DFT results

With r2SCAN+rVV10, we obtain for VNb2S3Se3 (P3m1) a magnetic moment per atom of 0.13 Bohr magnetons per atom.
Calculations on BaFeSbO6 (P312) (on the lattice of BaRuSbO6) with DFT-PBEsol yield a magnetic moment per atom of 0.33 Bohr magnetons per atom.
With DFT-HSE06, we obtain for Fe5Co2Ni5 (C2/m) (+3.38% shear strain between [010] and [001]) a magnetic moment per atom of 1.89 Bohr magnetons per atom.
With DFT-PBEsol, we obtain for Zn2Gd (Fd-3m) (+2% uniaxial strain along [110]) a magnetic moment per atom of 0.00 Bohr magnetons per atom.
Calculations on B20 CrGe (P213) with DFT-PBEsol yield a magnetic moment per atom of 0.37 Bohr magnetons per atom.
With optB88-vdW, we obtain for Hf3Co8Au (R3m) a magnetic moment per atom of 0.49 Bohr magnetons per atom.
With SCAN, we obtain for CrTi2SiC4 (P3m1) a magnetic moment per atom of 0.25 Bohr magnetons per atom.
Calculations on Co3IrN (Pm-3m) with DFT-HSE06 yield a magnetic moment per atom of 1.35 Bohr magnetons per atom.